Crystal  Case  Functional  Remark  Energy of the corresponding bulk at the same strain with respect to unstrained monoclinic (P21/c) bulk [meV per cation]
a free-standing (011) film of 8 cation layers cut from polar orthorhombic (Pca21) ZrO2  polar axis c, at -1.5% biaxial strain, bare  one-shot HSE06 on r²SCAN+rVV10 orbitals and geometries  not checked against measurements  76.9